Simulation summary

Y2CI2 [P-3m1], sheet, 2 layers / MS1 / me* 0.35 m_0
Sc2HfCu [P4/mmm] / r²SCAN+SOC / N(E) within ~0.2 eV of EF 1.008 states/eV per atom / mean Fermi speed 2.618 10⁵ m/s
tetragonal Hf3Ir5B2 [P4/mbm], Ir-site Co (4-fold site), 1 in 20 / DFT-HSE06 / substitutional energy 0.75 eV
hexagonal Ti2Sn [P6_3/mmc] / r²SCAN+rVV10 / N(E) within ~0.4 eV of EF 0.758 states/eV per atom
Ba3CaF8 [I4/mmm] / DFT-HSE06 / calculated maximum gap around the Fermi energy 8.532 eV / calculated ε(lowest unoccupied) − ε(highest occupied) 8.532 eV
ZnAlSbTe [R3m] / HSE12 / me* 0.15 m_0
YFe4Sn6, (001) slab, about 9 Å thick (on the ordered crystal's own axes), with Ge for the outermost Sn / DFT-HSE06 (remark: doubtful) / work function φ 4.75 eV
MgAl2Se4, Al-site Cd in a sheet, 1 in 8 / DFT-HSE06 (remark: doubtful) / total spin magnetic moment of the cell 0.000 μ_B / highest spin moment of any atom 0.000 μ_B
PtGeSb [P21/c], (001) surface, 8.8 Å film / DFT-PBEsol / N(E) within ~0.2 eV of EF 0.475 states/eV per atom
PbZnTe2, neutral Pb vacancy in a sheet, 36-atom cell, from the pure elements / optPBE-vdW (remark: doubtful: it includes the strain energy of another functional's geometry) / formation energy 2.19 eV
monoclinic Cu11Ga3 [Pm], neutral Cu vacancy (site 4 of 6), 28-atom cell / DFT-r2SCAN / mean outward relaxation of the nearest neighbours around the defect -0.022 Å / largest host-atom relaxation distance 0.091 Å
orthorhombic CoIn2(010) surface [Fddd], 7.0 Å film / DFT-r2SCAN / magnetization M 0.50 μB per atom